At the r²SCAN+D3(BJ) level, Vac_Sb⁰ (site 1 of 2) in ScBiSb₂Te₆ [Cm] (supercell size: 30 atoms) (remark: doubtful) shows a total spin moment m_s of the cell of 1.005 Bohr magnetons and a maximum local spin moment of 0.122 Bohr magnetons.
According to r²SCAN+SOC, the (010) surface plane of PdAu₆In₂ [C2/m] (film 8.2 angstroms in thickness) (remark: doubtful) has a density of states within about 0.2 eV of the Fermi energy of 0.293 states/eV per atom.
According to LDA, ordered Mg₀.₅Zn₀.₅VO₃ [Amm2] has a maximum local spin moment of 0.976 Bohr magnetons.
According to HSE06, ordered Sr₀.₅Ca₀.₅PbTe₂ [P2/m] has a theoretical energy band gap of 2.07 eV.
At the r²SCAN+rVV10 level, the (110) surface of MgSO4 [I41/amd] (7.0 Å film) shows a γ_surf of 0.73 J/m^2.
At the SCAN+rVV10 level, the (110) surface plane of Co₂AlSi [P4/mmm] (film 7.6 angstroms in thickness) (remark: doubtful: it includes the strain energy of another functional's geometry) shows a γ_surf of 2.47 J/m^2.
At the MACE-MPA-0 (machine-learned potential) level, ordered CdAl₀.₅In₁.₅O₄ [R3̄m] shows a transverse acoustic velocity v_T in polycrystalline form of 2.785 km s⁻¹ and an elastic-constant Debye temperature T_D of 390.8 K.
According to HSE06, ordered AlGaSe₀.₂₅S₀.₂₅Te₂.₅ [P1] (remark: doubtful: it includes the strain energy of another functional's geometry) has a formation energy referenced to the Cm phases of Al₂Ga₂STe₅ and Al₂Ga₂SeTe₅ of -0.383 meV/atom.
According to GGA-PBEsol, ordered Cd₀.₇₅Hg₀.₂₅S₀.₅Te₀.₅ [P3m1] has a heat of formation of -0.39 eV/atom.
At the LDA level, CuAlTe₂ [I4̄2d] shows a theoretical largest gap near E_F of 1.211 eV and a theoretical energy gap between occupied and unoccupied states of 1.211 eV. Measurements on it find a band gap of 2.06 eV (chalcopyrite, 300 K).
At the SevenNet-0 (machine-learned potential) level, YCoGa [P6̄2m] shows an atomic volume of 17.9 Å3/atom.
At the GGA-PBEsol level, Vac_Rh⁰ in Ti₅Rh₃ [P6₃/mcm] (supercell size: 32 atoms) shows a density of states within about 0.4 eV of the Fermi energy of 1.279 states/eV per atom.